Calculated properties

When a neutral selenium-site vacancy (site 4 of 4) in Mg3Cd3S2Se4 (Cm) (supercell size: 36 atoms) is calculated with DD-RSH-CAM, the calculated largest gap near EF is 3.106 eV and the calculated energy of the lowest unoccupied state relative to the highest occupied state is 3.106 eV.

When the HfPdNi (100) surface (I4mm) (8.2 Å thick layer) is calculated with DFT (PBEsol), the surface energy is 2.3 J m⁻².